Simulation summary

tetragonal CuHg2GaSe4 in I-4 by PBEsol => average volume per atom 24.9 Å³ per atom
ZnGaAlSe3Te in P1 by SCAN => calculated lowest direct band-gap energy E_dir 2.066 eV
tetragonal SrZrO2Te in P4mm by DD-r2SCANH => calculated lowest direct band-gap energy E_dir 3.015 eV
Rb2SrCd2S4 in C2/m, +2% biaxial strain in the (001) plane, other dimensions held by PBEsol (remark: without LO-TO splitting) => highest-frequency Γ mode without LO–TO splitting 285 cm-1
trigonal MgCd3Te4 in P3m1, [1-100] axis strained uniaxially by -1% by GLLB-SC => calculated electronic band gap 1.78 eV
triclinic CuBiW2O8 in P1, (001) in-plane biaxial strain of +1% by r2SCAN (remark: without LO-TO splitting) => highest-frequency Γ mode without LO–TO splitting 888 cm-1
trigonal Ca3S2Te in P-3m1, (0001) in-plane biaxial strain of -1.5% by r2SCAN => E_strain 4.004 meV per atom, ⟨σ_∥⟩ (tension positive) -1.591 GPa
hexagonal NbNiB in P-62m by MACE-MPA-0 (machine-learned potential) (remark: without LO-TO splitting) => highest-frequency Γ mode without LO–TO splitting 427 cm-1
monoclinic Ga2AlInAs3Sb in Cm, under biaxial strain of +2% in the (100) plane, other dimensions fixed by PBEsol => minimum optical phonon frequency ω_min at the Γ point (imaginary modes negative) 62.75 cm-1
cubic Mn2CoAl in F-43m, [001] axis strained uniaxially by -1% by r2SCAN => minimum optical phonon frequency ω_min at the Γ point (imaginary modes negative) 171.2 cm-1
tetragonal HfSc3Ta4Ga4 in I4mm, [100] axis strained uniaxially by -1.5% by SevenNet-0 (machine-learned potential) => minimum optical phonon frequency ω_min at the Γ point (imaginary modes negative) 22.14 cm-1
tetragonal MgTaRh2 in P4/mmm by PET-OMAD-S (machine-learned potential) => K_0 136 GPa